We ran DD-r2SCANH on Ba$_2$Sr$_4$TiO$_8$ (barium strontium titanium oxide) in I4/mmm, #139 and found that its computed smallest direct gap is 4.837 eV and its median energy of the optical transitions is 10.87 eV.